We ran PBEsol + Boltzmann transport with a constant mean free path on TiPdGe (Pnma) (r2SCAN structure, axes b < a < c) (remark: the same calculation in r2SCAN missed its lab check) and found that its ordinary Hall coefficient for B ∥ a and ω_cτ ≪ 1 at 295 K (R_H < 0 for electrons) is -15.5 ×10⁻¹⁰ m³/C, its ordinary Hall coefficient R_0 at 295 K in a weak field parallel to b (negative for electron-like carriers) is 84.8 ×10⁻¹⁰ m³/C, its low-field ordinary Hall coefficient R_H at 295 K for B ∥ c is 34.7 ×10⁻¹⁰ m³/C and its direction-averaged initial slope dρ_H/dB of the ordinary Hall resistivity at 295 K (negative if electron-like) is 34.7 ×10⁻¹⁰ m³/C.

We ran HSE06 on r2SCAN geometries on an O atom (bonded to 1 In, 1 Ga and 1 Zn; 3.07 Å from the defect) at interstitial H (charge -1; as H on metal; nearest metals Zn at 1.7 Å, Ga at 1.8 Å, Zn at 2.2 Å, Ga at 2.9 Å and Ga at 3.1 Å) in low-density amorphous InGaZnO₄ (5.53 g/cm³) (remark: such values missed their lab check; a learned potential made the glass; usually not the lowest form at this charge) and found that its ¹⁷O C_Q is 4.39 MHz.

We ran RPBE on the Σ33(714)[11-2] symmetric tilt boundary in a bcc W bicrystal (remark: the same calculation in r2SCAN missed its lab check) and found that its σ_GB (grain boundary energy) is 2.593 J m-2.

We ran optB88-vdW//rev-vdW-DF2 on atomic Si adsorbed on Si-terminated hexagonal MoSi2(10-11) (remark: the same calculation in rev-vdW-DF2 missed its lab check) and found that its formation energy relative to SiH₄(g) and H₂(g) is -0.45 eV.

We ran DFT-r2SCAN on the As_Al defect in GaAl₇N₈ (Cm) (an ordered alloy, on the 2a site with 4 N neighbours at a mean 1.90 Å) and found that its net atomic charge of As from Bader analysis, defect charge state +2 is 2.23 e, its net atomic charge of As from Bader analysis, defect charge state 0 is 1.30 e, its net atomic charge of As from Bader analysis, defect charge state -1 is 0.72 e and its net atomic charge of As from Bader analysis, defect charge state -2 is 0.17 e.

When polar orthorhombic (Pca21) Hf0.5Zr0.5O2 with Ge on 6.25% of the cation sites (clamped to the polar phase's (111) plane at +1% biaxial strain, in its own lowest orientation, one quasi-random Hf15Zr15Ge2O64 cell) is calculated with r2SCAN+rVV10, the average AIM (Bader) charge of Ge is 2.52 e, the average AIM (Bader) charge of Hf is 2.73 e, the average AIM (Bader) charge of Zr is 2.69 e and the average AIM (Bader) charge of O is -1.35 e.

We ran ωB97M-V//r2SCAN+rVV10 on the etch reaction ZrF4(s) + 2 H2(g) → ZrH2F2(g) + 2 HF(g) of bulk solid phase of ZrF₄ (C2/c) (remark: only r2SCAN+rVV10 has a lab check's verdict) and found that its ΔE_overall per atom removed is 6.98 eV.

We ran r2SCAN+rVV10 on vacancy-compensated Sr-doped ZrO₂ in the antipolar Pbca structure, 6.25% Sr on cation sites, 3.12% V_O on O sites (stress-free, one quasi-random Zr30Sr2O62 cell) and found that its Sr effective coordination number is 7.3, its mean bond distance of Sr to its bonded neighbours is 2.529 Å, its Zr effective coordination number is 6.6, its mean bond distance of Zr to its bonded neighbours is 2.139 Å, its O effective coordination number is 3.3 and its mean bond distance of O to its bonded neighbours is 2.142 Å.

When adsorbed Cl₂ on a bare monoclinic HfO₂ (-111) surface (coverage 0.76 per nm², reacted: split into Cl (on O) and Cl (on Hf), 1 Cl-Cl bond opened) is calculated with RPBE-D3//r2SCAN+rVV10 (remark: not checked against measurements; other products may be lower), the ΔE_ads, reactive, from the gas phase (exothermic < 0) is -0.98 eV.

We ran HISS on near-interface O interstitial in Si₄O₅N₂/Si(001) (1.0 Å into the Si from interface 2, bonded to 2 Si at charge 0, Fermi level at the VBM of Si, against O2 molecules) (remark: one site in one model; not checked against measurements) and found that its E_form(q = 0) is -4.33 eV.

When near-interface H interstitial in HfO₂/Si(001) (2.2 Å into the amorphous HfO2 from interface 1, the upper (001) face of Si against HfO2, bonded to 1 O at charge +1, bonded to 1 Hf + 1 Si at charge -1) is calculated with HISS (remark: one site in one model; shallow levels aren't counted), the thermodynamically stable charge state across the entire band gap of Si is 1 e.

When AlMeCl2 adsorbed on Ir(111), with a quarter layer of O in fcc hollows (2×2) (coverage 0.98 per nm², intact) is calculated with vdW-DF2 (remark: at best metastable, as a reacted form is lower in r2SCAN+rVV10), the d_min(Al_ads-O_surf) is 1.85 Å.

When L10 TiAl(111) with a flat, clean surface (primitive surface cell) is calculated with LAK + Boltzmann transport (remark: the same calculation in r2SCAN missed its lab check on pure metals), the diffuse scattering fraction 1 - p (0 for specular scattering) is 0.813, the resistivity size-effect coefficient per surface, Δρ × t, thick-film limit, average over current directions is 14.82 μΩ cm nm, the Δρ·d per surface, thick-film limit, I ∥ [1-10] is 12.06 μΩ cm nm, the Δρ·d per surface, thick-film limit, I ∥ [11-2] is 17.57 μΩ cm nm, the non-specularity 1 − p of electron scattering, unrelaxed geometry (0 if specular) is 0.792 and the (ρ − ρ_bulk)·d per surface of a thick film in the fully diffuse limit is 18.22 μΩ cm nm.

When zirconium substituting for silicon at a double Shockley-type stacking fault on (0001), (6,2) in Zhdanov notation, in silicon carbide (P6₃mc) (4H polytype, Zhdanov numbers counted towards the Si face, charge 0, relative to its cubic site in the bulk) is calculated with HSE06 on r2SCAN geometries (VASP) (remark: not checked against measurements), the site energy E_site in cubic (ABC) stacking at a distance of 0.9 Å from the central plane of the fault in the anion-face direction is 0.223 eV, the relative energy of the site with local cubic stacking 1.6 Å from the fault midplane on the cation-face side is 0.222 eV and the relative energy of the site with local cubic stacking 4.1 Å from the fault midplane on the cation-face side is 0.214 eV.

We ran rev-vdW-DF2 on the splitting of surface-bound NO into adsorbed nitrogen and oxygen atoms on Co/Si-terminated CoSi(100) and found that its N-O bond length in the transition state (breaking bond) is 1.62 Å, its magnitude of the imaginary vibrational wavenumber at the saddle point, slab kept rigid is 367 1/cm, its q_Bader(ads) at the TS is -1.90 e and its zero-point energy contribution to the forward activation barrier is -0.07 eV.

When the reaction Mo((CH3)3CN)(N(CH3)2)2* → Mo(N(CH3)2)2* + (CH3)3CN* on Si-terminated Mo3Si(110) is calculated with RPBE//rev-vdW-DF2 (remark: this method puts whole depositions too far uphill), the ΔE_rxn (species adsorbed separately) is -0.40 eV.

When Fe on In's site in bixbyite In2O3 (Ia-3) (charge +2, spin 3/2, on the In site with 6 O at a mean 2.18 Å, about S6 symmetry, nucleus: O with 4 In at 2.10 to 2.27 Å, 4.04 Å from the atom with the most spin, mean of 6 alike) is calculated with DD-PBE0 on HSE06 geometries, the ¹⁷O isotropic hyperfine coupling constant is -1.23 MHz, the anisotropic ¹⁷O hyperfine coupling constant b (A∥ = a + 2b) is -0.44 MHz, the eQV_zz/h at the ¹⁷O nucleus is -1.54 MHz and the atomic spin population (Voronoi partitioning) is 0.010 electrons.

When the InCl₆³⁻ ion in water solution (octahedral, singlet) is calculated with B3LYP-D4/C-PCM with no outer waters, the zero point energy E_ZP is 12.6 kJ mol⁻¹, the harmonic In–ligand symmetric stretching frequency is 233 1/cm and the number of atoms coordinated to In is 6.

We ran scalar-relativistic MP2 on an isolated pair of neutral Mg and Al atoms (lowest electronic state found, relative to the separate atoms) (remark: not checked against measurements) and found that its interatomic potential at 1.4 Å is 12.51 eV, its interatomic potential at 1.5 Å is 9.485 eV, its interatomic potential at 1.6 Å is 7.149 eV, its interatomic potential at 1.8 Å is 3.967 eV, its interatomic potential at 2 Å is 2.093 eV and its interatomic potential at 2.2 Å is 0.798 eV.

We ran ωB97X-D3(BJ) on gaseous GeHF⁺ (doublet, cation of: fluorogermylene) and found that its harmonic frequency 1 of 3 (lowest to highest) is 557 1/cm, its harmonic frequency 2 of 3 (lowest to highest) is 814 1/cm and its harmonic frequency 3 of 3 (lowest to highest) is 1734 1/cm.

We ran rev-vdW-DF2 on C2H6 adsorbed on Hf/N-terminated HfN(100) (remark: the program warned about an electronic state) and found that its change in zero-point vibrational energy (ZPVE) upon adsorption is 0.02 eV, its net charge of the adsorbed species by Bader analysis is -0.07 e, its work function change upon adsorption at one adsorbate per 1.03 nm² is -0.20 eV and its ω_max of the adsorbate (harmonic) is 3010 1/cm.

We ran B3LYP-D4/C-PCM with no outer waters on [Cu(C₂H₃O₂)(OH)]⁻(aq) (linear, singlet, ligand bound by 1 carboxyl O; ligand, in any protonation state: acetate) and found that its Cu–O coordination distance for the bound carboxyl group is 1.882 Å and its Cu–OH distance is 1.847 Å.

When gaseous NbI2⁻ (quintet, anion of: niobium diiodide) is calculated with r2SCAN-D4//ωB97X-D3(BJ) (remark: the singlet is spin-contaminated, so the true gap may differ much), the singlet energy relative to the quintet (without ZPE) is 0.77 eV.

When surface-bound SiI₂N(C(CH₃)(NCH(CH₃)₂))(CH(CH₃)₂) on the Si-terminated (111) facet of NiSi₂ is calculated with r2SCAN+rVV10//rev-vdW-DF2 (remark: the same calculation in rev-vdW-DF2 missed its lab check), the formation energy relative to CH₄(g), NH₃(g), SiH₄(g), HI(g) and H₂(g) is 4.33 eV.